Q: What does PET-MAD-S 1.6+D3(BJ) (machine-learned potential) give for AuInI4 (space group #12) (under 3 GPa pressure)?
A: The volume is 31.1 Å³/atom.

Task: estimate the PBE+D3 result for ordered In0.8Ga0.2P0.6As0.4 (space group #160).
Answer: volume 26.5 Å³/atom